Calculated properties

* YNi₃Ga₂ (space group P6̄2m, no. 189): r2SCAN ρλ product along the least favorable axis 22.2 ×10⁻¹⁶ Ω m²